DFT (PBEsol) predicts that an Al-for-Si substitution (site 4 of 5) in ordered TaWGe₁.₅Si₂.₅ [Pm] (x_Al = 20%) has a density of states N(E) averaged over approximately EF ± 0.4 eV of 0.297 states/eV per atom.